First-principles data

Q: What does DFT-r2SCAN give for an O atom (bonded to 1 In and 2 Ga; 3.19 Å from the defect) at interstitial H (charge -1; as H on metal; nearest metals Zn at 1.7 Å, In at 2.2 Å, In at 2.2 Å, Ga at 2.9 Å and In at 3.3 Å) in reduced-density amorphous InGaZnO4 (ρ = 4.75 g cm⁻³) (remark: not checked against measurements; a learned potential made the glass; usually not the lowest form at this charge; includes a lasting rearrangement of the glass; without the cell's charged background, about 0.2 eV higher per unit of positive charge; with the core hole its sign may differ)?
A: The initial-state O 1s binding energy relative to the average for oxygen in the defect-free film is -0.14 eV and the change in the atom's initial-state O 1s binding energy on introducing the defect is -0.10 eV.